Computed values

compound  case  theory  remark  energy of the overall reaction per atom removed [eV]
LaF3 (0001)  reaction La* + 3 F* + 2 NH3(g) → La vacancy + LaF(NH2)2(g) + 2 HF(g) at a top La atom (originally bonded to 9 F), surface area of 1.33 nm² per cell  HSE06-D3(BJ)//r2SCAN+rVV10  r2SCAN+rVV10 missed its lab check on which materials etch  8.87